Calculated properties

With r2SCAN+rVV10, we obtain for AuMnKS₂ in Cmme a conduction-band effective mass of 0.59 mₑ.